Simulation summary

1. InMo₃Se₃ in P6₃/m: HSE06 with spin–orbit coupling undoped Seebeck coefficient (a, 300 K) 6 μV/K, undoped Seebeck coefficient (a, 600 K) -12 μV/K, undoped Seebeck coefficient (a, 900 K) -35 μV/K, undoped Seebeck coefficient (c, 300 K) 9 μV/K, undoped Seebeck coefficient (c, 600 K) 2 μV/K, undoped Seebeck coefficient (c, 900 K) -1 μV/K
2. Y₃IrO₇ in P2₁/m: r2SCAN (remark: has imaginary modes) most imaginary phonon frequency -89 cm-1, highest phonon frequency 774 cm-1
3. PbCl2-type thorium disulfide in Pnma: r2SCAN static dielectric constant 27.4
4. AgSbTe₂ (silver antimony telluride) in R3̄m, holes: r2SCAN with spin–orbit coupling (remark: The undoped crystal's own electrons and holes change the coefficient by 10 μV/K or more up to 10²¹ per cm³ at 300 K, up to 10²¹ at 600 K and up to 10²¹ at 900 K, and the second set's often at heavier doping and lower temperature too. Those values hang on the overlap, and on giving electrons and holes the same relaxation time. r2SCAN can close a real gap. HSE06 gives these bands no gap) Seebeck coefficient at 900 K (doping 1e+18 per cm³) 16 μV/K, Seebeck coefficient at 900 K (doping 1e+19 per cm³) 17 μV/K, Seebeck coefficient at 900 K (doping 1e+20 per cm³) 21 μV/K, Seebeck coefficient at 900 K (doping 1e+21 per cm³) 40 μV/K
5. Ba₂Cu₂O₅ in Pna2₁, calculated at 300 K: r2SCAN median free path (heat carriers) 38 nm, median speed (heat carriers) 1.7 km/s, median lifetime (heat carriers) 17 ps
6. CaAu₂GeSe₄ in I222, electrons: r2SCAN with spin–orbit coupling highest power factor over relaxation time (300 K) 5.4 ×10¹⁰ W/(m K² s), highest power factor over relaxation time (600 K) 14 ×10¹⁰ W/(m K² s), highest power factor over relaxation time (900 K) 25 ×10¹⁰ W/(m K² s)
7. CrB-type niobium monoboride: r2SCAN rms displacement along one axis at 0 K (Nb) 0.029 Å, rms displacement along one axis at 0 K (B) 0.054 Å
8. rutile platinum dioxide: HSE06 with spin–orbit coupling undoped conductivity over relaxation time (a, 600 K) 0.0038 ×10¹⁸ per Ω m s, undoped conductivity over relaxation time (a, 900 K) 0.077 ×10¹⁸ per Ω m s, undoped conductivity over relaxation time (c, 600 K) 0.0023 ×10¹⁸ per Ω m s, undoped conductivity over relaxation time (c, 900 K) 0.050 ×10¹⁸ per Ω m s